Computed values

formula  symmetry  system  functional  remark  surface energy [J m-2]
Ag₂MnCr₂S₆(010) surface  #12  10.2 Å slab  WC  doubtful: it includes the strain energy of another functional's geometry  0.72
ordered Ga₀.₂Al₀.₈P₀.₂As₀.₈(100) surface  #44  8.0 Å slab  AM05  doubtful: it includes the strain energy of another functional's geometry  0.77
ScTiNi(001) surface  #62  11.0 Å slab  vdW-DF2  doubtful: it includes the strain energy of another functional's geometry  1.52
Sr₂Fe₂OSe₂F₂(100) surface  #139  8.0 Å slab  r²SCAN  -  0.82
Si₂CGe(100) surface  #42  5.2 Å slab  GGA-PBEsol  -  1.28
WPd₃Cu₂(110) surface  #123  3.9 Å slab  EAM (force field)  -  1.78
Hf₂Ti₃Ge₄(010) surface  #14  6.8 Å slab  HSE  doubtful: it includes the strain energy of another functional's geometry  2.25
RuFeIr₄(110) surface  #47  6.5 Å slab  r²SCAN  doubtful: it includes the strain energy of another functional's geometry  2.33
Al₂BAs₃(010) surface  #44  22.8 Å slab  GGA-PBEsol  -  1.03
La3NOS2  C2/m  (100) surface, 7.8 Å film  r2SCAN+D3(BJ)  -  1.47
PtGe₂(110) surface  #58  16.9 Å slab  PET-OMat-S (machine-learned potential)  -  0.85
Pd₅Se(100) surface  #12  11.5 Å slab  MACE-MPA-0 (machine-learned potential)  -  1.08